With r2SCAN on HSE06 geometries, we obtain for the (Zr_Al + Zr_Al) complex in wurtzite AlN (charge -1, spin 1/2, about Cs symmetry, nucleus: Al with 4 N at 1.88 to 1.90 Å, 5.4 Å from the atom with the most spin, mean of 2 alike) (remark: the isotropic part lacks core polarization) a ²⁷Al isotropic hyperfine coupling constant of 7.38 MHz and a ²⁷Al anisotropic hyperfine constant b (A∥ = a + 2b) of 0.48 MHz.